Calculated properties

At the HSE06 level, Zn_Hf near the a-HfO2/a-In3GaZn2O8 interface (layer: amorphous HfO2, distance from interface 2: 1.7 Å, bonded atoms: 6 O) (remark: one site in one model; involves a charge at which the stack's own anions bond to each other; not converged with the cell's size; this method missed its lab check) shows a Hubbard U of the defect level, U_eff, with q = +1 as the middle charge state of -0.94 eV and a Hubbard U of the defect level, U_eff, with q = -1 as the middle charge state of -0.61 eV.

At the HISS level, an As vacancy near the HfO2/In-terminated InAs(001) interface (interface 1 (HfO2 on the upper cation-terminated (001) face of InAs), 8.1 Å into InAs, bonded to 4 In) (remark: one site in one model; the same calculation in HSE06 missed its lab check) shows a Hubbard U of the defect level, U_eff, with q = +2 as the middle charge state of -0.49 eV, a Hubbard U of the defect level, U_eff, with q = +1 as the middle charge state of 0.98 eV, a Hubbard U of the defect level, U_eff, with q = 0 as the middle charge state of -0.20 eV and a Hubbard U of the defect level, U_eff, with q = -1 as the middle charge state of 0.63 eV.

According to HISS, interstitial O near the a-HfO2/a-InGaZnO4 interface (0.0 Å into amorphous HfO2 from interface 1, bonded to 2 O at charge +2 and to 1 Ga + 1 Hf + 1 Zn at charge -2) (remark: one site in one model; includes a wider rearrangement of the stack; the defect moves or rebonds away from this site; not converged with the cell's size; its depth differs with its charge; the same calculation in HSE06 missed its lab check) has a Hubbard U of the defect level, U_eff, with q = -1 as the middle charge state of -3.68 eV.

At the r2SCAN level, interstitial O near the interface of amorphous HfO2 on amorphous InGaZn4O7 (0.1 Å into the amorphous InGaZn4O7 from interface 2, bonded to 2 O at charge +2, bonded to 1 Ga + 1 Hf + 1 Zn at charge -2) (remark: one site in one model; not converged with the cell's size; the same calculation in HSE06 missed its lab check) shows a Hubbard U of the defect level, U_eff, with q = -1 as the middle charge state of -0.78 eV.

At the TASK level, V_Ga near the HfO2/(0001)-oriented GaN interface (d = 0.9 Å from interface 1 into GaN, (0001) Ga-face of GaN abutting HfO2, NN: 3 N + 1 O) (remark: one site in one model; the same calculation in HSE06 missed its lab check) shows a Hubbard U of the defect level, U_eff, with q = -2 as the middle charge state of 0.47 eV.

At the HSE06 level, vacant Ga site near the interface of pseudomorphic Al0.5Ga0.5N on GaN(0001) (3.5 Å into the Al0.5Ga0.5N from interface 2, the N-face (000-1) of GaN against Al0.5Ga0.5N, site bonded to 4 N) (remark: one site in one model; this method missed its lab check) shows a Hubbard U of the defect level, U_eff, with q = -1 as the middle charge state of 0.43 eV and a Hubbard U of the defect level, U_eff, with q = -2 as the middle charge state of 0.36 eV.

At the HISS level, O on N's site near the interface of SiO2 on Si3N4 (0.5 Å into the amorphous Si3N4 from interface 2, at a site bonded to 3 Si) (remark: one site in one model; the same calculation in HSE06 missed its lab check) shows a Hubbard U of the defect level, U_eff, with q = 0 as the middle charge state of 0.62 eV.

At the TASK level, P on Si's site near the interface of SiO2 on Si0.75Ge0.25(001) strained to Si (layer: amorphous SiO2, distance from interface 1: 1.1 Å, bonded atoms: 4 O) (remark: one site in one model; the same calculation in HSE06 missed its lab check) shows a Hubbard U of the defect level, U_eff, with q = 0 as the middle charge state of -1.73 eV.